[DFT-LDA] Sc5HfN4, (100) film, about 13 Å thick (on the ordered crystal's own axes), with Bi for the outermost Sc: electronic density of states near the Fermi level (within about 0.2 eV) = 0.249 states/eV per atom
[DFT-LDA] OsRuP4 (space group P2/m), point defect Co_Ru, site fraction 1/8 (remark: doubtful: it includes the strain energy of another functional's geometry): substitution energy = 0.56 eV